DFT results

* ZrMo₂ Laves phase: r²SCAN average vibrational frequency of the zirconium atoms 164 cm^-1, average vibrational frequency of the molybdenum atoms 183 cm^-1
* K₃Zn(NO₃)Cl₄ in Pnma, No. 62: r²SCAN average vibrational frequency of the potassium atoms 105 cm^-1, average vibrational frequency of the zinc atoms 156 cm^-1, average vibrational frequency of the nitrogen atoms 938 cm^-1, average vibrational frequency of the chlorine atoms 141 cm^-1, average vibrational frequency of the oxygen atoms 459 cm^-1
* nickel disilicide (NiSi₂) in Fm3̄m, No. 225: r²SCAN average vibrational frequency of the nickel atoms 225 cm^-1, average vibrational frequency of the silicon atoms 313 cm^-1
* claudetite II (arsenious oxide): r2SCAN+rVV10 average vibrational frequency of the arsenic atoms 229 cm^-1, average vibrational frequency of the oxygen atoms 438 cm^-1
* AgCrO₂F₂ in P2₁/m, No. 11: r2SCAN+U average vibrational frequency of the silver atoms 103 cm^-1, average vibrational frequency of the chromium atoms 333 cm^-1, average vibrational frequency of the oxygen atoms 416 cm^-1, average vibrational frequency of the fluorine atoms 279 cm^-1
* C10H10MnN8O6 in P-1: r2SCAN+rVV10 average vibrational frequency of the manganese atoms 174 cm^-1, average vibrational frequency of the carbon atoms 928 cm^-1, average vibrational frequency of the oxygen atoms 465 cm^-1, average vibrational frequency of the nitrogen atoms 761 cm^-1, average vibrational frequency of the hydrogen atoms 1671 cm^-1
* CaCoTeO₆ in C2, No. 5: r2SCAN+U average vibrational frequency of the calcium atoms 200 cm^-1, average vibrational frequency of the cobalt atoms 358 cm^-1, average vibrational frequency of the tellurium atoms 250 cm^-1, average vibrational frequency of the oxygen atoms 475 cm^-1
* dibarium germanate (Ba₂GeO₄) in P2₁/m, No. 11: r²SCAN average vibrational frequency of the barium atoms 97 cm^-1, average vibrational frequency of the germanium atoms 292 cm^-1, average vibrational frequency of the oxygen atoms 383 cm^-1
* RbMnF₄ in P2₁/c, No. 14: r2SCAN+U average vibrational frequency of the rubidium atoms 82 cm^-1, average vibrational frequency of the manganese atoms 301 cm^-1, average vibrational frequency of the fluorine atoms 277 cm^-1
* La₄Rh₃ in I4̄3d, No. 220: r²SCAN average vibrational frequency of the lanthanum atoms 86 cm^-1, average vibrational frequency of the rhodium atoms 70 cm^-1
* Th₃Bi₄ in I4̄3d, No. 220: r2SCAN+rVV10 average vibrational frequency of the thorium atoms 84 cm^-1, average vibrational frequency of the bismuth atoms 87 cm^-1
* Ca₂P₂S₆ in P2₁/c, No. 14: r²SCAN average vibrational frequency of the calcium atoms 144 cm^-1, average vibrational frequency of the phosphorus atoms 421 cm^-1, average vibrational frequency of the sulfur atoms 240 cm^-1
* Ca₂N₂S in C2/c, No. 15: r²SCAN centroid of the phonon DOS 298 cm^-1, Debye temperature from the mean phonon frequency 573 K, widest phononic band gap 1025 cm^-1, zero-point energy (ZPE) 55.5 meV per atom, isochoric specific heat capacity (298 K) 0.756 J g⁻¹ K⁻¹
* wurtzite-stannite Cu₂CdSiS₄: r²SCAN average vibrational frequency of the copper atoms 114 cm^-1, average vibrational frequency of the cadmium atoms 96 cm^-1, average vibrational frequency of the silicon atoms 381 cm^-1, average vibrational frequency of the sulfur atoms 277 cm^-1
* Sr₂Zr₇O₁₆ in R3̄, No. 148: r²SCAN average vibrational frequency of the strontium atoms 148 cm^-1, average vibrational frequency of the zirconium atoms 225 cm^-1, average vibrational frequency of the oxygen atoms 431 cm^-1
* half-Heusler TmPtSb: r²SCAN average vibrational frequency of the thulium atoms 121 cm^-1, average vibrational frequency of the platinum atoms 97 cm^-1, average vibrational frequency of the antimony atoms 138 cm^-1
* CaMnRuO₆ in P312, No. 149: r2SCAN+U average vibrational frequency of the calcium atoms 186 cm^-1, average vibrational frequency of the manganese atoms 295 cm^-1, average vibrational frequency of the ruthenium atoms 241 cm^-1, average vibrational frequency of the oxygen atoms 427 cm^-1
* SrSc(BO₃)₂ in R3̄, No. 148: r²SCAN average vibrational frequency of the strontium atoms 105 cm^-1, average vibrational frequency of the scandium atoms 207 cm^-1, average vibrational frequency of the boron atoms 822 cm^-1, average vibrational frequency of the oxygen atoms 434 cm^-1
* matlockite-type BaBrF in P4/nmm: r2SCAN+rVV10 average vibrational frequency of the barium atoms 100 cm^-1, average vibrational frequency of the bromine atoms 95 cm^-1, average vibrational frequency of the fluorine atoms 227 cm^-1
* Zr₃Ni₂₀B₆ in Fm3̄m, No. 225: r²SCAN average vibrational frequency of the zirconium atoms 180 cm^-1, average vibrational frequency of the nickel atoms 211 cm^-1, average vibrational frequency of the boron atoms 478 cm^-1
* Ni₂PtS₆ in C2/m, No. 12: r2SCAN+rVV10 centroid of the phonon DOS 260 cm^-1, Debye temperature from the mean phonon frequency 499 K, widest phononic band gap 7 cm^-1, zero-point energy (ZPE) 48.4 meV per atom, isochoric specific heat capacity (298 K) 0.386 J g⁻¹ K⁻¹
* divanadium pentoxide (V₂O₅) in C2/m, No. 12: r2SCAN+rVV10 average vibrational frequency of the vanadium atoms 370 cm^-1, average vibrational frequency of the oxygen atoms 446 cm^-1
* Ba₂Mg₂As₂O in P6₃/mmc, No. 194: r2SCAN+rVV10 average vibrational frequency of the barium atoms 93 cm^-1, average vibrational frequency of the magnesium atoms 266 cm^-1, average vibrational frequency of the arsenic atoms 132 cm^-1, average vibrational frequency of the oxygen atoms 365 cm^-1
* barium aluminum sulfide (BaAl₂S₄) in Cccm, No. 66: r2SCAN+rVV10 average vibrational frequency of the barium atoms 83 cm^-1, average vibrational frequency of the aluminum atoms 335 cm^-1, average vibrational frequency of the sulfur atoms 246 cm^-1
* Ba2MgSe3 in Pnma: r2SCAN+rVV10 average vibrational frequency of the barium atoms 86 cm^-1, average vibrational frequency of the magnesium atoms 252 cm^-1, average vibrational frequency of the selenium atoms 121 cm^-1
* monoclinic K₃NaCr₂O₈: r²SCAN average vibrational frequency of the potassium atoms 120 cm^-1, average vibrational frequency of the sodium atoms 202 cm^-1, average vibrational frequency of the chromium atoms 448 cm^-1, average vibrational frequency of the oxygen atoms 414 cm^-1
* TiOBr in Pmmn: r2SCAN+U+rVV10 average vibrational frequency of the titanium atoms 262 cm^-1, average vibrational frequency of the oxygen atoms 421 cm^-1, average vibrational frequency of the bromine atoms 120 cm^-1
* Y₂GeSe₄ in Fd3̄m, No. 227: r2SCAN+rVV10 average vibrational frequency of the yttrium atoms 137 cm^-1, average vibrational frequency of the germanium atoms 130 cm^-1, average vibrational frequency of the selenium atoms 126 cm^-1
* Al2O3 in Pna21: r²SCAN average vibrational frequency of the aluminum atoms 440 cm^-1, average vibrational frequency of the oxygen atoms 532 cm^-1
* lithium trisilicate (Li₂Si₃O₇) in Pbcm, No. 57: r²SCAN average vibrational frequency of the lithium atoms 431 cm^-1, average vibrational frequency of the silicon atoms 602 cm^-1, average vibrational frequency of the oxygen atoms 527 cm^-1
* rock-salt lanthanum monosulphide in Fm3̄m, No. 225: r2SCAN+rVV10 average vibrational frequency of the lanthanum atoms 106 cm^-1, average vibrational frequency of the sulfur atoms 242 cm^-1
* Rb₂Mn₃S₄ in Ibam, No. 72: r2SCAN+rVV10 average vibrational frequency of the rubidium atoms 74 cm^-1, average vibrational frequency of the manganese atoms 177 cm^-1, average vibrational frequency of the sulfur atoms 227 cm^-1